According to HSE06 on r2SCAN geometries, an O atom (bonded to 1 In, 1 Ga and 1 Zn; 3.23 Å from the defect) at interstitial H (charge -1; as H on metal; nearest metals In at 1.8 Å, Ga at 3.0 Å, Ga at 3.0 Å, In at 3.0 Å and Zn at 3.1 Å) in amorphous InGaZnO4 with a low mass density of 4.75 g cm⁻³ (remark: such values missed their lab check; a learned potential made the glass; usually not the lowest form at this charge) has a quadrupole coupling C_Q of ¹⁷O of 5.47 MHz.